Computed values

Within hybrid DFT (HSE06), the (H_i–Pt_Si) defect complex in Si-I (charge 0, spin 1/2, about Cs symmetry, nucleus: Si with 4 Si at 2.35 to 2.36 Å, 3.95 Å from the atom with the most spin, mean of 2 alike) is found to have a spin density integrated over the atom's Voronoi cell of 0.021 electrons, a s contribution to the site's PAW-sphere spin magnetisation of 0.002 electrons and a PAW-sphere p spin population of the atom of 0.009 electrons.

Within r2SCAN on HSE06 geometries, the (F_C–B_C) defect complex in 4H-SiC in P63mc (4H polytype, charge +1, spin 1/2, on the quasi-cubic site of C and the quasi-cubic site of C, about C1 symmetry, nucleus: Si with 4 C at 1.87 to 1.90 Å, 3.12 Å from the atom with the most spin) (remark: this charge is never the stable one) is found to have a spin density integrated over the atom's Voronoi cell of 0.016 electrons.